Calculated properties

Y2CrS4(100) [Pca21], terminated by S over 2 S, from the bulk band edges / DFT-HSE06 / ionization energy: 5.45 eV
wurtzite BP, S_P defect, in the growth that favours it most / r2SCAN with HSE06 band edges (remark: further charges may be stable) / formation energy with Fermi level at valence band top (charge +1): 0.64 eV
TlNdS2 [R-3m], Tl_i defect / r2SCAN+rVV10 with HSE06 band edges (remark: further charges may be stable) / zero phonon line (hole capture at charge 0): 1.41 eV / relaxation energy (hole capture at charge 0): 0.46 eV / mean phonon energy (hole capture at charge 0): 14 meV / classical barrier to nonradiative capture (hole capture at charge 0): 0.49 eV / emission peak if radiative (hole capture at charge 0): 0.95 eV / emission width at 300 K (hole capture at charge 0): 0.37 eV
Cd3BeTe4(102) [I-42m], terminated by Te over Cd3BeTe2 / r2SCAN+rVV10 / tensile surface stress averaged over directions: 0.3 N/m
GaN, Ar_i migration, wurtzite, q=0 / DFT-r2SCAN (remark: this method missed its lab check) / migration barrier (within the (0 0 1) plane): 1.19 eV
CuInSeS [Cc], Cu vacancy / DFT-HSE06 / transition level above valence band (0/-1): 0.05 eV / transition level below conduction band (0/-1): 0.95 eV
CsK2(10-11) [P63/mmc], terminated by 2 K over K / DFT-r2SCAN / work function: 2.23 eV
Ca2BiVO6 [Cmc21], Mo_V defect / r2SCAN with HSE06 band edges / emission width at 300 K (hole capture at charge 0): 0.73 eV
Sr2Zn2O2SeS [P3m1], La_Sr defect, site 1a at 0 0 0 / DD-RSH-CAM / transition level above valence band (+1/0): 3.96 eV / transition level below conduction band (+1/0): 0.03 eV
defect chalcopyrite ZnGa2S4 [I-4], (110) surface, ending in half a plane of GaS2 over ZnGaS2, from the bulk band edges / DFT-HSE06 / electron affinity: 4.07 eV
Ta2MoSe6 [C2/m] / r2SCAN+rVV10 / computed layer band gap: 0.00 eV
Ba2FeO4 [P21/c], (010) surface, ending in BaO over BaO / r2SCAN+U / outer atoms move out from slab middle (O): -0.17 Å / outer atoms move out from slab middle (Ba): -0.21 Å